Calculated properties

Compound  Space group  Method  Result
Ti₃ReNi₂  P4/mmm  r2SCAN  DOS near EF (about ±0.4 eV) 0.934 states/eV per atom; highest Γ-point phonon frequency of the simulation cell 310.3 1/cm
Ti₃Pd  Pm3̄n  optB86b-vdW  DOS near EF (about ±0.4 eV) 1.339 states/eV per atom